Simulation summary

rock-salt TiC (space group Fm-3m), F substituting for C, 1 in 27
functional: PBEsol
density of states within about 0.4 eV of the Fermi energy: 0.200 states/eV per atom

AlCu2Hf (space group No. 194)
functional: r2SCAN
density of states within about 0.4 eV of the Fermi energy: 0.331 states/eV per atom

WMoGeSi3 (space group P4mm)
functional: LDA
density of states within about 0.4 eV of the Fermi energy: 0.157 states/eV per atom

InGa3N2As2 (space group Pm)
functional: OFR2
density of states within about 0.4 eV of the Fermi energy: 0.096 states/eV per atom

Ag5Pd7 (space group No. 25), lithium substituting for palladium (site 1 of 5), substituted fraction x = 1/21
functional: HISS
density of states within about 0.4 eV of the Fermi energy: 0.350 states/eV per atom

WMoSeTe3 (space group Pm)
functional: rev-vdW-DF2
density of states within about 0.4 eV of the Fermi energy: 0.318 states/eV per atom

ZnIrMg (space group No. 74)
functional: r2SCAN
density of states within about 0.4 eV of the Fermi energy: 0.518 states/eV per atom

Sn2Ir (space group No. 225), arsenic substituting for tin, substituted fraction x = 1/16
functional: SCAN
density of states within about 0.4 eV of the Fermi energy: 0.402 states/eV per atom